* YAl3S6 (space group C2/c): DFT-r2SCAN net magnetic moment 0.00 μB per atom
* Mg2Ti2Se5 (space group C2/c): r²SCAN+rVV10 density 4.72 g/cm³, energy above competing phases 63 meV/atom, cohesive energy 4.35 eV/atom
* CuMg4O5 (space group I4/mmm): DFT-r2SCAN density 4.30 g/cm³, energy above competing phases 38 meV/atom, cohesive energy 4.99 eV/atom, states at Fermi level 0.09 per eV per atom
* Cs10CrAs14O4I2 (space group P1): DFT-HSE06 calculated band gap 1.35 eV
* SrMn2As2 (space group I4/mmm): DFT-r2SCAN shear modulus 22 GPa, Young's modulus 58 GPa
* Cd6BeNiCr16S32 (space group Cm): DFT-r2SCAN volume 18.7 Å³ per atom
* MnAl2O4 (space group Pnma): r²SCAN+U volume 10.5 Å³ per atom
* YPaO4 (space group P4/mmm): DFT-r2SCAN density 8.27 g/cm³, cohesive energy 7.66 eV/atom